Calculated properties

With r2SCAN meta-GGA, we obtain for scheelite-type hafnium germanate (temperature: 300) a r2SCAN BTE lattice thermal conductivity along c at 300 K of 9.61 W/m·K.

With r2SCAN+rVV10, we obtain for ordered HgAs0.75P1.25 (space group P1) a lattice contribution to the thermal conductivity along a at 300 K (Boltzmann transport, r2SCAN functional) of 1.41 W/m·K, a lattice thermal cond. κ_latt ∥ b (T = 300 K, r2SCAN, Boltzmann eq.) of 1.43 W/m·K, a r2SCAN BTE lattice thermal conductivity along c at 300 K of 2.03 W/m·K, a κ-weighted median phonon MFP (r2SCAN, BTE, 300 K) of 37.2 nm, a lattice contribution to the thermal conductivity at 300 K (directional average, single isotope per element, r2SCAN + BTE) of 1.63 W/m·K and a proportion of heat-carrying phonon scattering due to four-phonon interactions in an r2SCAN BTE calculation at 300 K of 12.2 %.